Computed values

InP, (Mg_In + N_P) complex, charge -1, C3v symmetry, local vibrational mode: the highest of 4, mainly a stretch of Mg-N by DFT-r2SCAN → KE(defect N)/KE(mode) 0.83, KE(defect Mg)/KE(mode) 0.15, displacement angle θ relative to ⟨111⟩ (defect N) 2 degrees
GaN, (Fe_Ga + Li_i) complex, charge 0, Cs symmetry, local vibrational mode: the 2nd highest of 6, mostly of atoms other than the defect's Li by DFT-r2SCAN (remark: may lie within the host's longitudinal optical band) → kinetic energy distribution (KED) fraction for the more strongly contributing of 2 N atoms located 1.88 Å from the defect Li 0.30, KE(N)/KE(mode) for N at 1.88 Å from defect Li (lower ratio of 2 such atoms) 0.30, KE(defect Li)/KE(mode) 0.07
4H-SiC (P63mc), Ti on Si's site next to interstitial C, 4H polytype, charge -1, Cs symmetry, local vibrational mode: the 2nd highest of 3, an asymmetric Si-C-Ti stretch by DFT-r2SCAN (remark: may lie within the host's longitudinal optical band) → KE(defect C)/KE(mode) 0.42, proportion of the vibrational mode's kinetic energy localised on one carbon atom 1.38 Å from the defect's carbon 0.30, fraction of the mode's kinetic energy on a Si atom 1.71 Å from the defect's C atom 0.14, angle between the c axis and the displacement of the defect C atom 19 degrees
A-type La2O3, (Ge_La + N_O) complex, charge 0, at a 4-fold site of O, C1 but nearly Cs symmetry, local vibrational mode: the 2nd highest of 2 found about its light atoms, mostly of atoms other than the defect's N by DFT-r2SCAN (remark: may lie within the host's longitudinal optical band) → fractional contribution to the kinetic energy of the mode from one oxygen atom located 2.82 Å from the defect nitrogen 0.45, fraction of the mode's kinetic energy on a Ge atom 1.79 Å from the defect's N atom 0.08